Computed values

Calculations on the (100) surface plane of Sc2O2IBr (C2/m) with r2SCAN+rVV10 yield an electron affinity (semilocal DFT) of 3.71 eV and a VBM depth below vacuum (semi-local functional) of 6.66 eV.
With r2SCAN, we obtain for Pt5Hf (P-62m) a mass per unit volume of 20.03 g/cm³, a formation energy with respect to competing phases of 85 meV atom⁻¹, an energy of cohesion of 6.51 eV per atom and a Fermi-level density of states of 0.53 per eV per atom.
Calculations on dilute Nb in Cu (560 °C, −0.8 GPa) with LDA (remark: positive pressure is hydrostatic tension) yield a vacancy–solute binding energy of 0.193 eV, a ΔV_rel(solute) of 8.28 Å3, an attempt frequency of 5.53 THz and a log10 impurity diffusivity [cm^2/s] of -14.03.
Calculations on the (101) surface plane of PtAcCa2Ge2 (Pnma) with r2SCAN yield a γ_surf of 0.5 J m-2.
Calculations on Si: silicon with 5 H added, structure 264a6f with PBEsol yield a net change in energy since the start of -0.03 eV.
Calculations on the (100) surface plane of RuTh (Pm-3m) (same orientation, cut at a different position) with r2SCAN+rVV10 yield a γ_surf of 1.8 J m-2.
With r2SCAN, we obtain for VNa2RbO4 (I-42m) a volume per atom of 16 Å^3/atom.
Calculations on manganese(II) bromide (P-3m1) with r2SCAN+rVV10 yield an E_exf per unit area of 12.8 meV Å⁻².